rock-salt TaC (Fm-3m), (001) surface, 9.0 Å film by PBE → mean distance to the nearest neighbour 2.138 Å, distance between the film's outermost nuclei 6.822 Å, shortest distance between two atoms 2.048 Å
Ga3AsSb2 (P3m1, No. 156), (11-20) slab, 4.3 Å film by PBE → mean distance to the nearest neighbour 2.548 Å, distance between the film's outermost nuclei 2.901 Å, shortest distance between two atoms 2.449 Å
CoPt2Ni3, (100) film, about 13 Å thick (on the ordered crystal's own axes), with Ru for the outermost Pt by PBE → mean distance to the nearest neighbour 2.513 Å, height between the outermost atoms 10.47 Å, distance from a replaced site to the nearest atom of the rest of the film 2.497 Å
lithium iron germanide (LiFe6Ge4) (R-3m, No. 166), (0001) slab, 12.8 Å film by PBEsol → mean distance to the nearest neighbour 2.434 Å, distance between the film's outermost nuclei 11.53 Å, shortest distance between two atoms 2.417 Å
PtNiGeSi (Pmc21), (010) surface, 17.6 Å film by PBEsol → mean distance to the nearest neighbour 2.355 Å, distance between the film's outermost nuclei 16.36 Å, shortest distance between two atoms 2.310 Å
hcp Y, (10-11) slab, 5.4 Å film by PBEsol → mean distance to the nearest neighbour 3.342 Å, distance between the film's outermost nuclei 2.936 Å, shortest distance between two atoms 3.292 Å
zirconium nitride (ZrN), (10-10) thin film, about 8 Å thick, with Ti for the outermost Zr by PBEsol → mean distance to the nearest neighbour 2.181 Å, height between the outermost atoms 6.493 Å, distance from a replaced site to the nearest atom of the rest of the film 2.107 Å
cubic Ag2O (Pn-3m, No. 224), (111) slab, 10.9 Å film by PBEsol → mean distance to the nearest neighbour 2.040 Å, distance between the film's outermost nuclei 9.468 Å, shortest distance between two atoms 2.012 Å
β-NaS, (11-20) slab, 11.3 Å film by PBE → mean distance to the nearest neighbour 2.484 Å, distance between the film's outermost nuclei 8.963 Å, shortest distance between two atoms 2.166 Å
GeO2, (0001) thin film, about 10 Å thick, with S for the outermost O by PBE → mean distance to the nearest neighbour 1.892 Å, height between the outermost atoms 8.209 Å, distance from a replaced site to the nearest atom of the rest of the film 2.162 Å
delafossite AgAlO2 (R-3m, No. 166), (11-20) slab, 4.3 Å film by PBEsol → mean distance to the nearest neighbour 1.867 Å, distance between the film's outermost nuclei 2.971 Å, shortest distance between two atoms 1.760 Å
intermetallic CoNiAl (P3m1, No. 156), (11-20) slab, 6.5 Å film by PBEsol → mean distance to the nearest neighbour 2.367 Å, distance between the film's outermost nuclei 5.603 Å, shortest distance between two atoms 2.327 Å
CsCl-type TiZn, (110) slab, 4.4 Å film by PBEsol (remark: doubtful) → mean distance to the nearest neighbour 2.604 Å, shortest distance between two atoms 2.554 Å
aluminum tantalum oxide (AlTaO4) (I-4m2, No. 119), (100) slab, 5.7 Å film by LDA → mean distance to the nearest neighbour 1.837 Å, distance between the film's outermost nuclei 4.533 Å, shortest distance between two atoms 1.721 Å
CaCN2 (R-3m, No. 166), (11-20) slab, 7.4 Å film by PBE → mean distance to the nearest neighbour 1.520 Å, distance between the film's outermost nuclei 5.503 Å, shortest distance between two atoms 1.235 Å
scandium vanadium silicide (ScVSi4) (F222, No. 22), (110) slab, 6.3 Å film by PBE → mean distance to the nearest neighbour 2.465 Å, distance between the film's outermost nuclei 5.367 Å, shortest distance between two atoms 2.392 Å